First-principles data

Interstitial Fe (Fe(i)) in 3C-SiC (uncharged, 2 unpaired e⁻) was studied in DFT-PBEsol (remark: from a small supercell, whose images affect the defect strongly), where its shortest Fe–C interatomic distance equals 1.84 angstrom, its iron–carbon separation for the 2nd through 4th closest neighboring carbon atoms equals 2.03 angstrom, its Fe–Si interatomic distance (3 closest Si neighbours) equals 2.23 angstrom and its d(Fe–Si) for the 4th–6th nearest Si atoms equals 2.33 angstrom.